{"compound": "HfTiN2", "space_group": "R-3m, #166", "system": "temperature: 1600", "method": "PET-MAD, by classical dynamics", "mean linear thermal expansion coefficient from 300 to 1600 K by molecular dynamics with a universal interatomic potential [×10⁻⁶ K⁻¹]": 9.3}